Simulation summary

SevenNet-0 (machine-learned potential) gives a (100)-oriented surface of tetragonal Al5Sc2Zr (I4/mmm, No. 139) (film 6.1 angstroms in thickness) a specific surface energy of 1.35 J/m2.
BEEF-vdW predicts that a (100)-oriented surface of orthorhombic Nb2Ru5Ta (Pbam, No. 55) (film 13.5 angstroms in thickness) (remark: doubtful: it includes the strain energy of another functional's geometry) has a specific surface energy of 2.84 J/m2.
vdW-DF gives a (110)-oriented surface of tetragonal La8Zn (I4/mmm, No. 139) (film 7.5 angstroms in thickness) (remark: doubtful: it includes the strain energy of another functional's geometry) a specific surface energy of 0.94 J/m2.
PET-MAD-S 1.6 (machine-learned potential) gives a (100)-oriented surface of tetragonal ScV2 (I4/mmm, No. 139) (film 7.9 angstroms in thickness) a specific surface energy of 2.10 J/m2.
HSE03 gives a (110)-oriented surface of tetragonal C4Hf5N (I4/m, No. 87) (film 10.3 angstroms in thickness) (remark: doubtful: it includes the strain energy of another functional's geometry) a specific surface energy of 2.96 J/m2.
optB86b-vdW gives the (100) surface of MgLaIrGe2 (I-4m2) (10.4 Å film) (remark: doubtful: it includes the strain energy of another functional's geometry) a specific surface energy of 1.46 J/m2.
DFT-PBEsol gives a (110)-oriented surface of cubic Al2CuRu (Fm-3m, No. 225) (film 4.2 angstroms in thickness) a specific surface energy of 1.73 J/m2.
DFT-PBEsol predicts that the (100) surface of V3Ru4Ni (I4/mmm) (4.2 Å film) has a specific surface energy of 2.71 J/m2.